DFT results

Formula	Space group	Theory	Result
AgMn(IO<sub>3</sub>)<sub>4</sub>	P-1	r2SCAN+rVV10	average partial charge on silver by Bader partitioning 0.77 e; average partial charge on manganese by Bader partitioning 1.89 e; average partial charge on iodine by Bader partitioning 2.70 e; average partial charge on oxygen by Bader partitioning -1.12 e
Y5Cu2Sn	I4/mcm	r2SCAN	average partial charge on yttrium by Bader partitioning 1.34 e; average partial charge on copper by Bader partitioning -1.98 e; average partial charge on tin by Bader partitioning -2.49 e
C<sub>15</sub>H<sub>13</sub>NO<sub>5</sub>S	P-1	r2SCAN+rVV10	average partial charge on carbon by Bader partitioning 0.11 e; average partial charge on hydrogen by Bader partitioning 0.10 e; average partial charge on oxygen by Bader partitioning -0.93 e; average partial charge on nitrogen by Bader partitioning 0.35 e; average partial charge on sulfur by Bader partitioning 1.38 e
RbBaAsS4	P21/m	r2SCAN+rVV10	average partial charge on rubidium by Bader partitioning 0.85 e; average partial charge on barium by Bader partitioning 1.51 e; average partial charge on arsenic by Bader partitioning 1.19 e; average partial charge on sulfur by Bader partitioning -0.89 e
Zr<sub>2</sub>IrPd	Amm2	r2SCAN	average partial charge on zirconium by Bader partitioning 1.66 e; average partial charge on iridium by Bader partitioning -1.90 e; average partial charge on palladium by Bader partitioning -1.43 e
Ca<sub>2</sub>Cu<sub>4</sub>ZnSi<sub>3</sub>	P-4m2	r2SCAN	average partial charge on calcium by Bader partitioning 1.39 e; average partial charge on copper by Bader partitioning -0.45 e; average partial charge on zinc by Bader partitioning 0.08 e; average partial charge on silicon by Bader partitioning -0.36 e
La<sub>2</sub>MoO<sub>6</sub>	C2/c	r2SCAN	average partial charge on lanthanum by Bader partitioning 2.20 e; average partial charge on molybdenum by Bader partitioning 2.78 e; average partial charge on oxygen by Bader partitioning -1.20 e
NaZn<sub>2</sub>InCl<sub>6</sub>	C2/c	r2SCAN+rVV10	average partial charge on sodium by Bader partitioning 0.89 e; average partial charge on zinc by Bader partitioning 1.19 e; average partial charge on indium by Bader partitioning 0.81 e; average partial charge on chlorine by Bader partitioning -0.68 e
Sr<sub>3</sub>Ni<sub>2</sub>Cu<sub>2</sub>Sb<sub>4</sub>	P-3m1	r2SCAN+rVV10	average partial charge on strontium by Bader partitioning 1.40 e; average partial charge on nickel by Bader partitioning -0.24 e; average partial charge on copper by Bader partitioning -0.32 e; average partial charge on antimony by Bader partitioning -0.77 e
Fe5IrPt2	I4/mmm	r2SCAN	average partial charge on iron by Bader partitioning 0.60 e; average partial charge on iridium by Bader partitioning -0.86 e; average partial charge on platinum by Bader partitioning -1.07 e
Rh<sub>4</sub>Sb<sub>3</sub>As	Pm	r2SCAN	average partial charge on rhodium by Bader partitioning -0.38 e; average partial charge on antimony by Bader partitioning 0.50 e; average partial charge on arsenic by Bader partitioning 0.02 e
Ca2La3Rh2	C2/m	r2SCAN	average partial charge on calcium by Bader partitioning 1.16 e; average partial charge on lanthanum by Bader partitioning 0.67 e; average partial charge on rhodium by Bader partitioning -2.16 e
Ca3Mg2Rh	C2/c	r2SCAN	average partial charge on calcium by Bader partitioning 1.16 e; average partial charge on magnesium by Bader partitioning 0.02 e; average partial charge on rhodium by Bader partitioning -3.53 e
monazite-type LaAsO<sub>4</sub>	-	r2SCAN	average partial charge on lanthanum by Bader partitioning 2.31 e; average partial charge on arsenic by Bader partitioning 2.82 e; average partial charge on oxygen by Bader partitioning -1.28 e
K<sub>3</sub>NaO(NO<sub>2</sub>)<sub>2</sub>	Immm	r2SCAN	average partial charge on potassium by Bader partitioning 0.84 e; average partial charge on sodium by Bader partitioning 0.85 e; average partial charge on nitrogen by Bader partitioning 0.43 e; average partial charge on oxygen by Bader partitioning -0.85 e
Zr<sub>2</sub>TcIr	Fm-3m	r2SCAN	average partial charge on zirconium by Bader partitioning 1.60 e; average partial charge on technetium by Bader partitioning -1.07 e; average partial charge on iridium by Bader partitioning -2.13 e
AgPdTe<sub>3</sub>	P-1	r2SCAN+rVV10	average partial charge on silver by Bader partitioning 0.11 e; average partial charge on palladium by Bader partitioning -0.15 e; average partial charge on tellurium by Bader partitioning 0.01 e
Ti<sub>5</sub>TaRh<sub>6</sub>	Immm	r2SCAN	average partial charge on titanium by Bader partitioning 1.43 e; average partial charge on tantalum by Bader partitioning 0.78 e; average partial charge on rhodium by Bader partitioning -1.32 e
MnPt<sub>3</sub>Zn<sub>2</sub>	P4/mmm	r2SCAN	average partial charge on manganese by Bader partitioning 0.99 e; average partial charge on platinum by Bader partitioning -0.77 e; average partial charge on zinc by Bader partitioning 0.65 e
Y<sub>2</sub>Ru<sub>2</sub>Zn	Immm	r2SCAN	average partial charge on yttrium by Bader partitioning 1.57 e; average partial charge on ruthenium by Bader partitioning -1.43 e; average partial charge on zinc by Bader partitioning -0.29 e
La<sub>2</sub>Y<sub>3</sub>Ag<sub>3</sub>	Immm	r2SCAN	average partial charge on lanthanum by Bader partitioning 0.20 e; average partial charge on yttrium by Bader partitioning 1.47 e; average partial charge on silver by Bader partitioning -1.61 e
BaIrZnAl<sub>2</sub>	P4/mmm	r2SCAN	average partial charge on barium by Bader partitioning 1.05 e; average partial charge on iridium by Bader partitioning -3.89 e; average partial charge on zinc by Bader partitioning 0.08 e; average partial charge on aluminum by Bader partitioning 1.38 e
ScTaRh2Bi2	Pmn21	r2SCAN	average partial charge on scandium by Bader partitioning 1.56 e; average partial charge on tantalum by Bader partitioning 1.38 e; average partial charge on rhodium by Bader partitioning -1.25 e; average partial charge on bismuth by Bader partitioning -0.22 e
La2GaAl	P4/mmm	r2SCAN	average partial charge on lanthanum by Bader partitioning 1.15 e; average partial charge on gallium by Bader partitioning -1.20 e; average partial charge on aluminum by Bader partitioning -1.11 e